Calculations on D022 TiAl3 with DFT (LDA) yield a density of electronic states g(E) within roughly 0.2 eV on either side of the Fermi level of 0.413 states/eV per atom and a mean Fermi velocity ⟨v_F⟩ of 4.764 10⁵ m/s.